DFT results

SrCaY4O8 [F-43m, No. 216] by LAK => calculated band-gap energy 4.5 eV
Tl2HgSe2 [Pbam, No. 55], (010) facet, 22.8 Å thick film by DFT-r2SCAN => electron affinity χ 4.3 eV
Ga2AlNP2 [Cm, No. 8], neutral Ga-on-Al antisite (next to 1 N), 36-site supercell by DFT-HSE06 => calculated largest energy gap near the Fermi level 0.743 eV, calculated HOMO-LUMO gap 0.743 eV
Au2Al, (110) film, approx. thickness 8 Å, Mg instead of the outermost Al by DFT-PBEsol (remark: doubtful) => E_vac − EF 4.3 eV
Li2Nb2Se3S [P3m1, No. 156], (11-20) facet, 8.6 Å thick film by DFT-HSE06 => calculated Eg (direct) 0.628 eV
LiLuTe2 [R-3m, No. 166], (11-20) facet, 14.7 Å thick film by DFT-r2SCAN => electron affinity χ 3.6 eV
LuWO4 [P2/c, No. 13], (010) facet, 16.4 Å thick film by HSE03 => near-Fermi-level density of states (DOS, window half-width ≈ 0.2 eV) 0.215 states/eV per atom
Mn2Ni5Si [Pbam], Fe substituting for Mn, 1 in 8 by DFT-r2SCAN => near-Fermi-level density of states (DOS, window half-width ≈ 0.4 eV) 0.456 states/eV per atom, spin polarisation in the vicinity of the Fermi level -17.03 %, total magnetic moment per cell 40.75 μ_B, highest spin moment of any atom 3.726 μ_B
BaCrO4 [I41/amd, No. 141], (100) facet, 11.7 Å thick film by DFT-PBEsol => calculated band-gap energy 2.5 eV [lab value: bulk BaCrO4 (Pnma): band gap = 2.6 eV]
Ir2InO6 [P-31m, No. 162], neutral N interstitial defect, 27-site supercell by DFT-r2SCAN => maximum host-atom displacement 0.956 Å
Ru5Rh [C2/m, No. 12], (100) facet, 9.4 Å thick film by MACE-MPA-0 (machine-learned potential) => surface energy σ 2.9 J m⁻²
Co2Pd [P-62m, No. 189], (10-10) facet, 7.8 Å thick film by DFT-HSE06 => E_vac − EF 4.3 eV